First-principles data

RhAl in Pm-3m, dissolved Mn, rich limits set by the pure elements or spontaneous vacancies, ignoring other compounds
functional: optB86b-vdW on r2SCAN geometries
remark: the same calculation in r2SCAN missed its lab check
equilibrium activation energy of diffusion by Al vacancies, from its most stable site (Rh-rich): 2.61 eV
equilibrium activation energy of diffusion by Al vacancies, from its most stable site (Al-rich): 5.83 eV